{"formula": "rhombohedral Ru3PtGa4", "sg": "R-3m, rhombohedral", "case": "(10-10) slab, slab thickness = 3.7 Å", "xc": "r²SCAN", "calculated band gap [eV]": 0.0}